DFT results

Task: estimate the r2SCAN ΔSCF on r2SCAN+rVV10 geometries result for a Ru atom (in a molecule with no bond to the surface; bonded to 10 C) of intact adsorbed (2,4-dimethylpentadienyl)(ethylcyclopentadienyl)ruthenium on amorphous Al₂O₃ bearing 7.2 OH groups per square nanometer (adsorbate coverage of 0.90 per nm²) (remark: not checked against measurements; one small patch, and a learned potential made the glass; the surface is metastable, as it has a lower form; less sure for a transition metal in a compound).
Answer: core-level Ru 3d5/2 binding-energy shift (relative to Ru bonded to 10 C in gaseous Ru(EtCp)(dmpd)) -0.20 eV, initial-state part of the Ru 3d5/2 shift (relative to Ru bonded to 10 C in gaseous Ru(EtCp)(dmpd)) 0.46 eV and final-state (screening) part of the Ru 3d5/2 shift (relative to Ru bonded to 10 C in gaseous Ru(EtCp)(dmpd)) -0.66 eV

Q: What does PBEsol ΔSCF on r2SCAN+rVV10 geometries give for a surface Ru atom (bonded to 6 Al and 4 Ru, and to O of the adsorbate; level with the adsorbate-free surface's top heavy atom) beside intact adsorbed phenol on bare RuAl(110) surface (adsorbate coverage of 1.00 per nm²) (remark: its lab check passed, but had no case like this)?
A: The XPS chemical shift of Ru 3d5/2 from the substrate component is -0.05 eV.